DFT results

| Formula | Space group | Case | Functional | Calculated band gap [eV] |
|---|---|---|---|---|
| Al$_3$ZnLa$_3$Si$_2$(10$\bar{1}$0) slab | P$\bar{6}$2m | slab thickness = 6.2 Å | HSE | 0.0 |
| beta-SrHN(010) slab | - | slab thickness = 7.8 Å | r²SCAN | 1.6 |